Computed values

[rMS-RPBEl] γ-TiAl (P4/mmm): volume = 16.3 Å³/atom
[r²SCAN] SrBePH (P3m1): volume = 15.3 Å³/atom
[PBEsol] Pd1 Si4 Ti1 Zr2 (Pm): volume = 15.8 Å³/atom
[LDA] Ag1 F6 K1 Zr1 (P312): volume = 16.9 Å³/atom
[GAM] Hg1 S2 Zn1 (I4̄2d), 4.5 GPa: volume = 22.4 Å³/atom
[LDA] Ba1 Cu2 Mg1 (R3̄m): volume = 22.9 Å³/atom
[r²SCAN] Ag2 Cd1 Se3 Si1 Te1 (Cm), under biaxial strain of -3% in the (100) plane: volume = 26.2 Å³/atom
[WC] delafossite YCuO₂ (R3̄m): volume = 15.2 Å³/atom
[HSE06] Ge2 Pb1 Sn1 (Pmc2₁): volume = 30.2 Å³/atom
[r²SCAN] Co5 Ge1 (P2/m): volume = 11.3 Å³/atom
[BLYP] As1 Ga1 In1 P1 (P222₁): volume = 26.8 Å³/atom
[PET-OMAD-S (machine-learned potential)] In4 S4 Se1 Te1 (Imm2): volume = 30.8 Å³/atom
[mBEEF] Cu1 Pt2 W1 (P4/mmm): volume = 13.9 Å³/atom
[PET-MAD-S 1.6 (machine-learned potential)] Al2 S1 Si1 (I4̄2d), uniaxial [100] strain of +2%: volume = 21.7 Å³/atom
[PBEsol] Cr1 Mo4 Nb3 (P4/mmm): volume = 15.6 Å³/atom
[HSE12s] TaCoIr2 (I-4m2): volume = 13.9 Å³/atom